{"compound": "Ca₃MoO₆(111̄) surface", "space_group": "P2₁/c, monoclinic", "method": "DFT-r2SCAN", "surface energy [J/m^2]": 1.1}
{"compound": "HfSiV(001) surface", "space_group": "P4/nmm, tetragonal", "method": "DFT-r2SCAN", "vacuum work function [eV]": 2.9}
{"compound": "MgN₃Zr₂(131) surface", "space_group": "C2/m, monoclinic", "method": "DFT-r2SCAN", "vacuum work function [eV]": 2.3}
{"compound": "Bi₂CaZn", "space_group": "I4/mmm, tetragonal", "method": "r2SCAN+rVV10", "shear modulus G [GPa]": 20, "Young's modulus (Y) [GPa]": 52}
{"compound": "Cs2Pd3Se4", "space_group": "Fmmm", "system": "(001) surface", "method": "r2SCAN+rVV10", "ionization energy [eV]": 3.6}
{"compound": "TiGe", "space_group": "P213", "method": "r2SCAN+rVV10", "D_calc [g/cm3]": 6.20, "formation energy with respect to competing phases [meV/atom]": 194, "cohesive energy per atom [eV per atom]": 4.98, "density of states at the Fermi level [per eV per atom]": 0.91, "expt.": "TiGe (orthorhombic, Pmm2): density 5.86 g/cm³"}
{"compound": "Lu3AlO6", "space_group": "Cmc21", "method": "DFT-r2SCAN", "magnetization M [μ_B/atom]": 0.0}
{"compound": "Sr6Ca7", "space_group": "R-3m", "method": "DFT-r2SCAN", "maximum local magnetic moment [μ_B]": 0.07, "magnetization [T]": 0.01, "magnitude of the spin polarisation P at the Fermi energy [%]": 3, "E(lowest non-FM order) − E(FM) [meV per magnetic atom]": 99}
{"compound": "Ag₂SiTe₄Zn", "space_group": "I4̄2m, tetragonal", "method": "DFT-HSE06", "calculated minimum direct band gap [eV]": 0.95}
{"compound": "CaHgO₂", "space_group": "R3̄m, rhombohedral", "method": "DFT-HSE06", "enthalpy of formation [eV per atom]": -1.8}
{"compound": "Ca3Au2Pb3", "space_group": "P-62m", "method": "DFT-r2SCAN", "D_calc [g/cm3]": 8.88, "formation energy with respect to competing phases [meV/atom]": 3, "cohesive energy per atom [eV per atom]": 3.36, "density of states at the Fermi level [per eV per atom]": 0.46}
{"compound": "CuNa₂Se₄Ta", "space_group": "Fddd, orthorhombic", "method": "DFT-r2SCAN", "magnetization M [μ_B/atom]": 0.0}